Simulation summary

ordered FeAl1.5Ga0.5 (space group C2, No. 5), +1% biaxial strain in the (001) plane, other dimensions held | DFT-r2SCAN | elastic strain energy: 2.899 meV atom⁻¹ | average in-plane stress (σ_xx + σ_yy)/2 (tensile > 0): 3.597 GPa
Mg6SO3Se2 (space group P1, No. 1), +3% biaxial strain in the (100) plane | DFT-PBEsol | elastic strain energy: 12.29 meV atom⁻¹ | average in-plane stress (σ_xx + σ_yy)/2 (tensile > 0): 3.732 GPa
NiAs-type BaO (space group P63/mmc), +2% biaxial strain in the (10-10) plane, other dimensions held | rigid-ion Morse (force field) | elastic strain energy: 6.888 meV atom⁻¹ | average in-plane stress (σ_xx + σ_yy)/2 (tensile > 0): 2.528 GPa
AlGa2BP4 (space group P3m1, No. 156), +3% biaxial strain in the (10-10) plane | r2SCAN+rVV10+SOC | elastic strain energy: 22.07 meV atom⁻¹ | average in-plane stress (σ_xx + σ_yy)/2 (tensile > 0): 6.250 GPa
wurtzite beryllium sulfide (space group P6_3mc, No. 186), +0.75% biaxial strain in the (11-20) plane | SevenNet-l3i5+D3(BJ) (machine-learned potential) | elastic strain energy: 0.941 meV atom⁻¹ | average in-plane stress (σ_xx + σ_yy)/2 (tensile > 0): 1.404 GPa
TiGeO4 (space group I-4m2, No. 119), -1% biaxial strain in the (001) plane | rigid-ion Morse (force field) | elastic strain energy: 2.336 meV atom⁻¹ | average in-plane stress (σ_xx + σ_yy)/2 (tensile > 0): -3.479 GPa
Na2TlInF6 (space group R3), +1.5% shear strain between [0001] and [11-20] | DFT-r2SCAN | elastic strain energy: 0.148 meV atom⁻¹ | stress in shear: 0.198 GPa
KNaTa2O6 (space group Fm-3m), -4.5% biaxial strain in the (001) plane, other dimensions held | MACE-MPA-0 (machine-learned potential) | elastic strain energy: 88.88 meV atom⁻¹ | average in-plane stress (σ_xx + σ_yy)/2 (tensile > 0): -27.94 GPa
Cd3Hg2Zn3S8 (space group P3m1), -1% biaxial strain in the (0001) plane | DFT-r2SCAN | elastic strain energy: 1.474 meV atom⁻¹ | average in-plane stress (σ_xx + σ_yy)/2 (tensile > 0): -1.027 GPa
scandium dioxide (ScO2) (space group P-1, No. 2), +3% uniaxial strain along [001] | MACE-MPA-0 (machine-learned potential) | elastic strain energy: 2.619 meV atom⁻¹ | uniaxial stress (tension positive): 2.464 GPa
zirconium triselenide (ZrSe3) (space group P2_1/m, No. 11), -3% biaxial strain in the (001) plane | HSE06+D3(BJ) | elastic strain energy: 19.23 meV atom⁻¹ | average in-plane stress (σ_xx + σ_yy)/2 (tensile > 0): -4.534 GPa
Sc2InAlN4 (space group R-3m), +1.5% biaxial strain in the (0001) plane, other dimensions held | DFT-r2SCAN | elastic strain energy: 7.811 meV atom⁻¹ | average in-plane stress (σ_xx + σ_yy)/2 (tensile > 0): 7.783 GPa
wurtzite zinc telluride (space group P6_3mc, No. 186), +1.5% uniaxial strain along [11-20], other dimensions held | DFT (LDA) | elastic strain energy: 1.585 meV atom⁻¹ | uniaxial stress (tension positive): 1.354 GPa
Al2PSb (space group R3m), +1.2% biaxial strain in the (0001) plane | LAK | elastic strain energy: 3.276 meV atom⁻¹ | average in-plane stress (σ_xx + σ_yy)/2 (tensile > 0): 1.710 GPa
Cd3In2GaP3Se3 (space group Cm), +0.8% biaxial strain in the (010) plane | DFT-PBEsol | elastic strain energy: 1.142 meV atom⁻¹ | average in-plane stress (σ_xx + σ_yy)/2 (tensile > 0): 0.891 GPa
zinc-blende GaN (space group F-43m), +1.2% biaxial strain in the (110) plane | PET-OMAD-S (machine-learned potential) | elastic strain energy: 3.874 meV atom⁻¹ | average in-plane stress (σ_xx + σ_yy)/2 (tensile > 0): 4.464 GPa